First-principles data

baddeleyite (ZrO2), Al dopant on a Zr site next to a Ga dopant on a Zr site, charge -1, spin 1/2, about C1 symmetry, nucleus: Zr with 7 O at 2.05 to 2.28 Å, 3.44 Å from the atom with the most spin
functional: PBEsol on HSE06 geometries
remark: this charge is never the stable one
quadrupole coupling eQVzz/h of ⁹¹Zr: -25.5 MHz
net spin on the atom (in its Voronoi cell): 0.000 electrons